First-principles data

ordered NiGe$_{0.5}$Si$_{0.5}$ (space group P2$_1$/m) / LDA / density of states within about 0.2 eV of the Fermi energy: 0.279 states/eV per atom
TiVO$_4$ (space group Cmmm) / r²SCAN+D3(BJ)-ATM / density of states within about 0.2 eV of the Fermi energy: 0.440 states/eV per atom / spin polarisation in the vicinity of the Fermi level: 100 % / maximum spin magnetic moment on a single atom: 0.797 Bohr magnetons
PtPdSi (100) surface (space group I$\bar{4}$m2), film thickness 4.1 Å / PW91 / density of states within about 0.2 eV of the Fermi energy: 0.423 states/eV per atom
ZrVN2 (space group R-3m), (10-10) surface, 5.4 Å film / PBEsol / density of states within about 0.2 eV of the Fermi energy: 0.494 states/eV per atom